Calculated properties

Formula; Space group; System; Method; Near-Fermi-level density of states (DOS, window half-width ≈ 0.4 eV) [states/eV per atom]; Spin polarization near E_F [%]; Total magnetization of the cell [μ_B]; Highest spin moment of any atom [μ_B]
Ni₅Ru₂Ge₂Si₂; P3m1; substitutional manganese on the nickel site (next to 1 Ge, 3 Ni, 6 Ru and 4 Si), 1 of 15 replaced; r2SCAN; 0.521; -9.77; 4.621; 3.412